First-principles data

Task: estimate the LDA result for GeSi5 in P3m1, No. 156 ((0001)-plane biaxial strain: -2.25%).
Answer: computed smallest direct gap 1.542 eV

Q: What does PBEsol give for Ca3Se2Te in P-3m1?
A: The hole mass (harmonic mean over directions) is 0.382 m_e, the shear modulus (Hill average) is 31.31 GPa, the Young's modulus (Hill average) is 77.11 GPa, the elastic constant C11 is 86.99 GPa and the elastic constant C12 is 24.60 GPa.

Q: What does HSE06 give for ordered PbS0.8Te0.2 in R-3m, No. 166 ((11-20)-plane biaxial strain: -2%)?
A: The lattice constant a is 4.247 Å, the lattice constant c is 51.56 Å, the density is 7.853 g/cm³, the mean distance to the nearest neighbour is 2.949 Å, the shortest distance from Te to its first shell of neighbours is 3.161 Å and the longest distance from Te to its first shell of neighbours is 3.187 Å.

Q: What does WC give for LaHfN2 in R-3m, No. 166?
A: The density of states within about 0.2 eV of the Fermi level is 0.278 states/eV per atom and the mean Fermi velocity is 6.904 10⁵ m/s.

Task: estimate the TM result for Ni5GeSi in P4/mmm, No. 123.
Answer: density of states within about 0.2 eV of the Fermi level 0.274 states/eV per atom

Task: estimate the HSE12s result for NiGe in P213, No. 198 (remark: without LO-TO splitting).
Answer: highest zone-center phonon frequency 256 cm⁻¹

Task: estimate the SCAN+rVV10 result for MgScIrPt in F-43m, No. 216 (remark: doubtful).
Answer: density of states within about 0.2 eV of the Fermi level 0.218 states/eV per atom

Task: estimate the rVV10 result for ZrVSe2Te2 in P2/m.
Answer: formation energy -0.73 eV per atom